Computed values

With DD-PBE0 on HSE06 geometries, we obtain for the Mn_{Al} defect in alpha-Al2O3 (q = 0, S = 2, approximate C1 symmetry) an integrated spin density summed over all Al sites of 0.02 electrons, an integrated spin density summed over all Mn sites of 3.75 electrons and an integrated spin density summed over all O sites of 0.23 electrons.